At the MACE-MPA-0 (machine-learned potential) level, TiV2W3N6 in Imm2 shows an isotropic aggregate V_S of 3.708 km/s and a Debye temperature (elastic) of 583.2 K.